First-principles data

With r²SCAN shifted to the HSE06 gap, we obtain for NpLi8S6 (No. 148) a static refractive index n(0) of 2.09, a high-frequency dielectric constant of 4.35, a n(589 nm) of 2.16, a long-wavelength birefringence of 0.026, a birefringence at a wavelength of 589 nm of 0.032 and an Abbe number (νd) of 18.
With r²SCAN+U shifted to the HSE06 gap, we obtain for SnSc2FeO6 (No. 1) a 589 nm index of refraction with vibration direction nearly normal to (001) of 2.06, an index of refraction at 25° to the b-axis for a wavelength of 589 nm of 2.11 and a refractive index at 589 nm in a direction 5° from the a axis of 2.11.